DFT results

Task: estimate the WC result for Bi1 In2 Sb1 Sn2 (P-4m2) (remark: doubtful: it includes the strain energy of another functional's geometry).
Answer: mixing energy relative to InSnBi and InSnSb in the F-43m structure -0.905 meV atom⁻¹